{"formula": "monoclinic Cu2In2STeSe2", "sg": "C2", "xc": "PET-MAD-S 1.6 (machine-learned potential)", "G_VRH [GPa]": 20.87, "E_VRH [GPa]": 55.83, "maximum zone-centre vibrational frequency of the computational cell [cm-1]": 287.1, "mixing energy relative to Cu2In2SSe3 and Cu2In2STe3 in the C2 structure [meV/atom]": 4.762, "Poisson's ratio νH in the Hill approximation": 0.338, "polycrystalline P-wave velocity [km s⁻¹]": 3.896}
{"formula": "rhombohedral InVO2", "sg": "R-3m", "xc": "PET-OMat-S (machine-learned potential)", "G_VRH [GPa]": 36.91, "E_VRH [GPa]": 100.1, "C11 [GPa]": 157.8, "C12 [GPa]": 111.1, "C13 [GPa]": 59.19, "C33 [GPa]": 280.3}
{"formula": "trigonal CAS2 (CaAl2Si2O8)", "sg": "P-3", "lab value": "CaAl2Si2O8 (Ca-feldspar, P-1): shear modulus 38 GPa, Young's modulus 99 GPa", "xc": "PBEsol", "G_VRH [GPa]": 46.11, "E_VRH [GPa]": 120.3, "C11 [GPa]": 189.2, "C12 [GPa]": 83.87, "C13 [GPa]": 57.07}
{"formula": "tetragonal K5AuO2S", "sg": "P4/mmm", "xc": "PBEsol", "G_VRH [GPa]": 12.55, "E_VRH [GPa]": 32.69, "C11 [GPa]": 51.35, "C12 [GPa]": 7.57, "C13 [GPa]": 14.80}
{"formula": "rhombohedral SbGaSSe2", "sg": "R3m", "xc": "rVV10", "G_VRH [GPa]": 14.88, "E_VRH [GPa]": 39.18, "C11 [GPa]": 73.73, "C12 [GPa]": 27.51, "C13 [GPa]": 19.16}
{"formula": "tetragonal Sc2HfAg", "sg": "P4/mmm", "xc": "MACE-MPA-0 (machine-learned potential)", "G_VRH [GPa]": 37.07, "E_VRH [GPa]": 95.23, "C11 [GPa]": 132.0, "C12 [GPa]": 30.91, "C13 [GPa]": 59.69, "C33 [GPa]": 97.98}
{"formula": "cubic VCu3", "sg": "Fm-3m", "xc": "SevenNet-l3i5 (machine-learned potential)", "G_VRH [GPa]": 39.36, "E_VRH [GPa]": 108.8, "Poisson's ratio νH in the Hill approximation": 0.382}
{"formula": "rhombohedral Ni3Zn3Si", "sg": "R-3m", "xc": "PET-OMat-S (machine-learned potential)", "G_VRH [GPa]": 43.31, "E_VRH [GPa]": 117.6, "C11 [GPa]": 242.2, "C12 [GPa]": 111.0, "C13 [GPa]": 75.12, "C33 [GPa]": 233.7}
{"formula": "MgTaRu2", "sg": "Fm-3m", "xc": "PET-OMAD-S (machine-learned potential)", "G_VRH [GPa]": 91.05, "E_VRH [GPa]": 237.2, "C11 [GPa]": 320.8, "C12 [GPa]": 139.6, "C44 [GPa]": 91.36, "Poisson's ratio νH in the Hill approximation": 0.302}
{"formula": "Mg5SSe4", "sg": "Immm", "xc": "MACE-MPA-0 (machine-learned potential)", "G_VRH [GPa]": 43.03, "E_VRH [GPa]": 105.2, "Poisson's ratio νH in the Hill approximation": 0.223, "polycrystalline P-wave velocity [km s⁻¹]": 5.589, "polycrystalline transverse sound velocity [km s⁻¹]": 3.339, "Debye temperature (elastic) [K]": 404.0}
{"formula": "monoclinic Au4Te2SeS", "sg": "Cm", "xc": "PET-MAD-S 1.6 (machine-learned potential)", "G_VRH [GPa]": 7.32, "E_VRH [GPa]": 20.24, "maximum zone-centre vibrational frequency of the computational cell [cm-1]": 237.6, "mixing energy relative to Au2TeS and Au2TeSe in the Cmc21 structure [meV/atom]": 2.185, "Poisson's ratio νH in the Hill approximation": 0.382, "polycrystalline P-wave velocity [km s⁻¹]": 2.036}
{"formula": "LiLu2RuO6", "sg": "P21/c", "xc": "SevenNet-l3i5 (machine-learned potential)", "G_VRH [GPa]": 52.14, "E_VRH [GPa]": 134.4, "Poisson's ratio νH in the Hill approximation": 0.289, "polycrystalline P-wave velocity [km s⁻¹]": 4.634, "polycrystalline transverse sound velocity [km s⁻¹]": 2.525, "Debye temperature (elastic) [K]": 374.2}
{"formula": "HgPbSn2Te4", "sg": "P2/m", "xc": "PET-OMAD-S (machine-learned potential)", "G_VRH [GPa]": 15.46, "E_VRH [GPa]": 41.50, "Poisson's ratio νH in the Hill approximation": 0.342, "polycrystalline P-wave velocity [km s⁻¹]": 2.865, "polycrystalline transverse sound velocity [km s⁻¹]": 1.404, "Debye temperature (elastic) [K]": 150.1}
{"formula": "LaNi2Ga", "sg": "R-3m", "xc": "MACE-MPA-0 (machine-learned potential)", "G_VRH [GPa]": 34.15, "E_VRH [GPa]": 90.21, "C11 [GPa]": 146.8, "C12 [GPa]": 63.30, "C13 [GPa]": 50.37, "C33 [GPa]": 135.9}
{"formula": "tetragonal Sc3Pd2Au", "sg": "P4/mmm", "xc": "MACE-MPA-0 (machine-learned potential)", "G_VRH [GPa]": 33.44, "E_VRH [GPa]": 89.45, "C11 [GPa]": 127.6, "C12 [GPa]": 74.34, "C13 [GPa]": 75.18, "C33 [GPa]": 121.1}
{"formula": "In4Ga3Sb3As4", "sg": "R3m", "xc": "PET-OMAD-S (machine-learned potential)", "G_VRH [GPa]": 23.09, "E_VRH [GPa]": 59.87, "C11 [GPa]": 81.03, "C12 [GPa]": 32.05, "C13 [GPa]": 30.14, "C33 [GPa]": 95.70}
{"formula": "monoclinic BaIn2Te2Se2", "sg": "C2", "xc": "BEEF-vdW", "G_VRH [GPa]": 12.00, "E_VRH [GPa]": 30.11, "maximum zone-centre vibrational frequency of the computational cell [cm-1]": 204.1, "mixing energy relative to BaIn2Te4 and BaIn2Se4 in the I422 structure [meV/atom]": 11.98, "Poisson's ratio νH in the Hill approximation": 0.254, "polycrystalline P-wave velocity [km s⁻¹]": 2.687}
{"formula": "4H-carborundum", "sg": "P63mc", "lab value": "Young's modulus 405 GPa (4-layer polytype, ceramic, mixed 4H/6H, powder with 3.36 wt% O, 3.15 g/cm3), C11 502 GPa (hexagonal (4H, 6H), single crystal, one value given for both 4H and 6H), C12 95 GPa (hexagonal (4H, 6H), single crystal, one value given for both 4H and 6H), C13 52 GPa (4H, 300 K); SiC (phase not stated): shear modulus 168 GPa (298 K)", "xc": "PBEsol", "G_VRH [GPa]": 186.1, "E_VRH [GPa]": 436.6, "C11 [GPa]": 497.7, "C12 [GPa]": 114.3, "C13 [GPa]": 58.27}
{"formula": "tetragonal Ru3PtCu2Al6", "sg": "I4mm", "xc": "PET-MAD-S 1.6 (machine-learned potential)", "G_VRH [GPa]": 99.98, "E_VRH [GPa]": 249.8, "maximum zone-centre vibrational frequency of the computational cell [cm-1]": 402.0, "Poisson's ratio νH in the Hill approximation": 0.249, "polycrystalline P-wave velocity [km s⁻¹]": 6.036, "polycrystalline transverse sound velocity [km s⁻¹]": 3.489}
{"formula": "orthorhombic La3Zn2Ge", "sg": "Cmmm", "xc": "PET-OMat-S (machine-learned potential)", "G_VRH [GPa]": 21.80, "E_VRH [GPa]": 57.05, "Poisson's ratio νH in the Hill approximation": 0.308, "polycrystalline P-wave velocity [km s⁻¹]": 3.495, "polycrystalline transverse sound velocity [km s⁻¹]": 1.839, "Debye temperature (elastic) [K]": 205.1}
{"formula": "trigonal TaMo4CN4", "sg": "P3m1", "xc": "SevenNet-0 (machine-learned potential)", "G_VRH [GPa]": 113.0, "E_VRH [GPa]": 304.6, "C11 [GPa]": 455.8, "C12 [GPa]": 256.4, "C13 [GPa]": 227.7, "C33 [GPa]": 718.1}
{"formula": "orthorhombic InGa2P2Sb", "sg": "Imm2", "xc": "PBEsol", "G_VRH [GPa]": 33.83, "E_VRH [GPa]": 86.46, "Poisson's ratio νH in the Hill approximation": 0.278, "empirically estimated Vickers hardness [GPa]": 5.109, "polycrystalline P-wave velocity [km s⁻¹]": 4.705, "polycrystalline transverse sound velocity [km s⁻¹]": 2.610}
{"formula": "InGa4Sb5", "sg": "I-4m2", "xc": "PBEsol", "G_VRH [GPa]": 27.69, "E_VRH [GPa]": 69.96, "C11 [GPa]": 90.21, "C12 [GPa]": 21.05, "C13 [GPa]": 36.31, "C33 [GPa]": 75.82}
{"formula": "triclinic Ir4Bi3SbP4", "sg": "P1", "xc": "PET-OMat-S (machine-learned potential)", "G_VRH [GPa]": 75.53, "E_VRH [GPa]": 190.6, "maximum zone-centre vibrational frequency of the computational cell [cm-1]": 456.4, "mixing energy relative to IrSbP and IrBiP in the P21/c structure [meV/atom]": 7.202, "Poisson's ratio νH in the Hill approximation": 0.262, "polycrystalline P-wave velocity [km s⁻¹]": 4.535}